Calculations on a (110)-oriented surface of Ti₃V in Cmcm (10.8 Å thin film) with hybrid DFT (HSE06) yield a DOS within ~0.2 eV of E_F of 0.674 states/eV per atom.
With SevenNet-0 (machine-learned potential), we obtain for Cs₃K₃Te₂SSe₃ in R3 a heat of formation of -0.97 eV/atom.
Calculations on Ca₂PtGe₂ in C2/m with r²SCAN+SOC yield a DOS within ~0.4 eV of E_F of 0.389 states/eV per atom.
With DFT (PBEsol), we obtain for a (101̄0)-oriented surface of KCoCl₃ in P6₃/mmc (11.8 Å thin film) a work function of 4.66 eV.
Calculations on As substituting for Te (site 2 of 4) in Cd5ZnSe2Te4 in P3m1 (1 in 16) with r²SCAN+D3(BJ) (remark: doubtful) yield a M_tot per cell of 0.487 Bohr magnetons and a maximum site-projected spin moment of 0.090 Bohr magnetons.
With r²SCAN+D3(BJ), we obtain for a (001)-oriented surface of CsTl₂NbTe₄ in I4̄2m (9.0 Å thin film) an E_vac − E_VBM of 5.45 eV.
With vdW-DF3-opt1, we obtain for a (010)-oriented surface of LaScC in Pmmn (4.6 Å thin film) a DOS within ~0.2 eV of E_F of 1.291 states/eV per atom.
With hybrid DFT (HSE06), we obtain for a (110)-oriented surface of NbRhSb in F4̄3m (4.3 Å thin film) an electron affinity χ of 4.19 eV.
Calculations on Si₇C₅Ge₂ in I4̄m2 with DFT (PBEsol) yield a heat of formation of 0.09 eV/atom.
With r²SCAN-L, we obtain for PdPtGe in I-4m2 a DOS within ~0.2 eV of E_F of 0.288 states/eV per atom and a Fermi-surface average of v_F of 9.481 10⁵ m/s.
With DFT (r2SCAN), we obtain for LaZrCo10 in Pmmm a DOS within ~0.4 eV of E_F of 0.956 states/eV per atom, a spin polarization P close to the Fermi level of -65.97 % and a maximum site-projected spin moment of 1.702 Bohr magnetons.
With DFT (PBEsol), we obtain for a (101)-oriented surface of Co₂PdNi₂ in I4/mmm (10.0 Å thin film) a surface formation energy of 2.47 J/m2.